Computed values

PBEsol at r2SCAN's lattice predicts that interstitial N next to interstitial O in diamond cubic Si (space group Fd-3m) (charge +1, Cs symmetry, local vibrational mode: the highest of 6) has a harmonic wavenumber (64-site cell, one k-point) of 987 cm-1.